formula	symmetry	case	method	remark	formation enthalpy [eV/atom]	observed
La7Co3	P63mc, no. 186	-	MACE-MPA-0 (machine-learned potential)	-	-0.1	-
CSiO4	P-3m1, no. 164	-	MACE-MPA-0+D3(BJ) (machine-learned potential)	-	-1.5	-
RbCsAu6S4	Cm, no. 8	-	PBEsol+D3(BJ)	doubtful: it includes the strain energy of another functional's geometry	-0.2	-
GaAlB2N4	P-6m2	-	MACE-MPA-0+D3(BJ) (machine-learned potential)	-	-0.2	-
B2NSb	P3m1, no. 156	-	LDA	-	0.6	-
cesium lithium lanthanum chloride	P4/mmm, no. 123	-	PBE+D3	doubtful: it includes the strain energy of another functional's geometry	-2.3	-
wurtzite BeS	P63mc	-	r2SCAN	-	-1.2	BeS (F-43m): formation enthalpy -56.1 kcal/mol (298 K)
ZrSnS3Se	P3m1, no. 156	-	PET-OMat-S+D3(BJ) (machine-learned potential)	-	-1.1	-
HgMgSeTe	R3m, no. 160	-	PBE	-	-0.6	-
CuZn3O4	P3m1, no. 156	-	BLYP	doubtful: it includes the strain energy of another functional's geometry	-1.4	-
InSb3S6	-	isolated sheet	PET-OMAD-S (machine-learned potential)	-	-0.3	-
SiAl2	P6222, no. 180	-	PBEsol	-	0.1	-
Cd2ZnSe3	Imm2, no. 44	-	SevenNet-0+D3(BJ) (machine-learned potential)	-	-0.6	-
2H-SiC	P63mc	started as wurtzite	PBE+D4	doubtful: it includes the strain energy of another functional's geometry	-0.3	SiC (cubic, beta, F-43m): formation enthalpy -65.3 kJ/mol (298.15 K)
CdTe5	Pmna	-	PET-OMat-S (machine-learned potential)	doubtful: it includes the strain energy of another functional's geometry	0.1	-
InGaSeTe	P-6m2, no. 187	-	PBE+D3(BJ)	-	-0.4	-
ScAlO3	C2/m	-	RPBE	doubtful: it includes the strain energy of another functional's geometry	-3.1	-
BiSbSTe2	-	sheet	PBE	-	-0.2	-
PbHgS2	Amm2, no. 38	-	vdW-DF-cx	-	-0.5	-
TiMo	Pm-3m	-	r2SCAN	-	0.0	-
IrWO5	Amm2, no. 38	-	PBEsol	-	-1.4	-
K3Co2Cl7	I4/mmm	-	PBE	-	-1.2	-
PbHgSe2	P-4m2, no. 115	-	PET-OMAD-S (machine-learned potential)	-	-0.2	-
CuZr	Pm-3m	-	PET-OMat-S (machine-learned potential)	-	-0.1	-